First-principles data

[r2SCAN+D3(BJ)-ATM] triclinic Zn4Sn3GeN8 (P1), at 5 GPa: average volume per atom = 12.5 A^3/atom
[PET-MAD-S 1.6 (machine-learned potential)] Ga6PSb5 (P3m1): average volume per atom = 27.4 A^3/atom